Q: What does r2SCAN+U give for the (-1101) surface of Cr8AlY7Te8O48 (P-1, No. 2) (remark: may be polar)?
A: The surface energy is 1.29 J/m2.

Task: estimate the DFT (r2SCAN) result for the (111) surface of InZr3N (Pm-3m, No. 221).
Answer: surface energy 1.68 J/m2